LAK on r2SCAN geometries predicts that an O atom (bonded to 1 Ga and 3 Zn at 1.90 to 2.30 Å) (the lower in coupling of 2 such) in amorphous gallium-zinc oxide (1:2 Ga:Zn) (quenched, defect-free, sample ID 5) (remark: such values missed their lab check; a learned potential made the glass) has a C_Q (e²qQ/h) of ¹⁷O of 2.39 MHz.
DD-RSH-CAM gives interstitial Ni in MgAl2O4 spinel (space group Fd-3m) a shortest Ni–O bond length, q = -2 of 1.94 angstrom.